Calculated properties

- BaCaPtAl in R3m, K substituting for Ba, 1 in 7: DFT (PBEsol) substitution energy 0.69 eV
- In2AlBP4 in Amm2, Pb(Al), sublattice concentration 1/4: r²SCAN+SOC (remark: doubtful) substitution energy 2.63 eV
- Ba2V3O9 in P21, La(Ba) (10-fold site), sublattice concentration 1/4: AM05 (remark: doubtful: it includes the strain energy of another functional's geometry) substitution energy -1.13 eV
- Ba4PdCuZn2 in P-6m2, Li(Zn) (next to 3 Pd), sublattice concentration 1/8: MACE-MPA-0 (machine-learned potential) substitution energy 0.44 eV
- Ca4MgIn3 in R-3m, Sn(Mg), sublattice concentration 1/4: DFT (PBEsol) substitution energy -0.99 eV
- Ga5Al2As6Sb in R3m, Sn(Al) (next to 4 As), sublattice concentration 1/6: hybrid DFT (HSE06) (remark: doubtful: it includes the strain energy of another functional's geometry) substitution energy 2.02 eV
- RuSn2 in I4/mcm, Os substituting for Ru, 1 in 8: DFT (PBEsol) substitution energy 0.85 eV
- Ti2AgAl3 in P3m1, Hf(Ti) (site 2 of 2), sublattice concentration 1/8: DFT (PBEsol) substitution energy 0.18 eV
- Ti2Ir6B in P4/mmm, Pd(Ir) (13-fold site), sublattice concentration 1/24: r²SCAN+rVV10 (remark: doubtful: it includes the strain energy of another functional's geometry) substitution energy 0.44 eV
- weissbergite (thallium antimony disulfide), As(S) (site 4 of 4), sublattice concentration 1/16: BLYP (remark: doubtful: it includes the strain energy of another functional's geometry) substitution energy 1.80 eV
- α-elemental tin, Rh(Sn), sublattice concentration 1/32: PBEsol+SOC (remark: doubtful: it includes the strain energy of another functional's geometry) substitution energy 0.97 eV
- Ni4Cu3In3 in P-3m1, Zn substituting for Cu (6-fold site), 1 in 9: DFT (r2SCAN) substitution energy -0.59 eV
- BaBi2O6 in P-31m, P(O), sublattice concentration 1/18: DFT (PBEsol) substitution energy 1.68 eV
- Ba2GaNbO6 in P4/mmm, F substituting for O (next to 1 Ga and 1 Nb), 1 in 24: hybrid DFT (HSE06) (remark: doubtful: it includes the strain energy of another functional's geometry) substitution energy -0.88 eV
- FePd5Sb in P4/mmm, Co(Fe), sublattice concentration 1/4: MACE-MPA-0 (machine-learned potential) substitution energy 0.68 eV
- HfSSe in P1, P(Se) (site 1 of 5), sublattice concentration 1/10: r²SCAN+D3(BJ) substitution energy 2.32 eV
- ordered In0.5Ga0.25Al0.25N in P-42m, Sn(Ga), sublattice concentration 1/4: hybrid DFT (HSE06) (remark: doubtful: it includes the strain energy of another functional's geometry) substitution energy 2.29 eV
- CsB2TaO6 in Pmn21, S(O) (site 1 of 4), sublattice concentration 1/24: DFT (r2SCAN) substitution energy 3.38 eV
- L12 Pt3Ag in Pm-3m, Ir substituting for Pt, 1 in 24: DFT (r2SCAN) substitution energy 0.74 eV
- VCo2Pt in P4/mmm, Mn substituting for Co, 1 in 16: DFT (r2SCAN) (remark: doubtful) substitution energy -0.57 eV
- In6NPAs4 in Pm, Se(As) (site 2 of 4), sublattice concentration 1/8: DFT (r2SCAN) substitution energy -0.37 eV
- chalcopyrite CuInSe2 in I-42d, S substituting for Se, 1 in 16: SevenNet-0 (machine-learned potential) substitution energy -0.08 eV
- In2GaAs3 in Pm, Sn substituting for As (site 3 of 6), 1 in 12: hybrid DFT (HSE06) (remark: doubtful: it includes the strain energy of another functional's geometry) substitution energy 1.85 eV
- A15 V3Al, Cr(Al), sublattice concentration 1/8: BEEF-vdW (remark: doubtful: it includes the strain energy of another functional's geometry) substitution energy 0.21 eV